DFT results

According to r2SCAN+rVV10, Co4 cluster adsorbed on clean ZrN(100) (most stable structure located, not reacted with the substrate) (remark: this method missed its lab check) has an Eb/n relative to isolated adatoms (positive = attractive) of 0.65 eV, a dissociation energy for loss of one atom as an isolated adatom of 1.20 eV, an E_bind per atom, free-atom reference (positive = stable) of 3.60 eV and a fragmentation energy into adsorbed clusters of 2 and 2 atoms of 1.03 eV. At the r2SCAN+rVV10 level, a 6-atom Ir cluster on TiN(111), with a full layer of NH in the places of the next N (lowest form found, unreacted with the surface) (remark: this method missed its lab check; a larger cell may hold a lower, longer shape; rests on an intact structure that is metastable against reacting with the surface; an idealized termination) shows an Eb/n relative to isolated adatoms (positive = attractive) of 1.63 eV, a dissociation energy for loss of one atom as an isolated adatom of 2.71 eV, a fragmentation energy into adsorbed clusters of 4 and 2 atoms of 4.21 eV and a fragmentation energy into adsorbed clusters of 3 and 3 atoms of 4.39 eV.